Computed values

Crystal  Space group  System  Functional  Remark  Result
In2Ga6Se5S3  P3m1, #156  -2.25% biaxial (0001) strain at constant perpendicular cell length  PET-OMat-S+D3(BJ) (machine-learned potential)  -  strain energy per atom 9.281 meV atom⁻¹; average in-plane stress (σ_xx + σ_yy)/2 (tensile > 0) -2.832 GPa
Sr3Ru2SnO9  Cmmm, #65  -  PBEsol  -  magnetic moment per atom 0.27 Bohr magnetons per atom
B2NP  P3m1, #156  +2% axial strain in the [0001] direction  PBEsol  -  strain energy per atom 6.736 meV atom⁻¹; σ_uniaxial (tensile > 0) 12.18 GPa
Co2Ni2SiGe3  Pm, #6  with the lattice vectors of Pd2Ni2SiGe3  r2SCAN  -  DOS within ~0.2 eV of E_F 0.431 states/eV per atom
Si5C3  Cm, #8  -  SCAN  -  DOS within ~0.2 eV of E_F 0.100 states/eV per atom
Hf2ZrSnS8  P2/m  +2.4% biaxial strain in the (001) plane  PBE+D3(BJ)  -  cell length a 6.456 angstrom; unit cell dimension b 3.709 angstrom; c lattice constant 11.38 angstrom; crystallographic density D_x 5.018 g/cm³; average nearest-neighbor distance ⟨d_NN⟩ 2.567 angstrom; d_min(Hf–first shell) 2.563 angstrom
β-Si3N4  P63/m  -1% biaxial strain in the (10-10) plane  PET-OMat-S+D3(BJ) (machine-learned potential)  -  strain energy per atom 3.063 meV atom⁻¹; average in-plane stress (σ_xx + σ_yy)/2 (tensile > 0) -4.782 GPa
Cu2Fe2AsSb  P4mm  -  LDA  -  magnetic moment per atom 0.70 Bohr magnetons per atom
silver nitrite  Imm2, #44  +2.4% [100] uniaxial strain, lateral dimensions fixed  r²SCAN+D3(BJ)  doubtful  d_min(O–first shell) 1.251 angstrom; d_max from O to its first coordination shell 1.251 angstrom
rock-salt BaTe  Fm-3m  -4.5% uniaxial strain along [111], other dimensions held  PBEsol  without LO-TO splitting  ω_max(Γ) 106 1/cm
LaP3O8  Cm  -  TPSS  doubtful  average electron effective mass 4.58 m_0
Zr6CN5  C2/m, #12  -  SevenNet-l3i5 (machine-learned potential)  -  volume 12.5 A^3/atom